Computed values

- NbSe2Cl2 (#2): DFT-PBE total magnetic moment per atom 0.00 μB per atom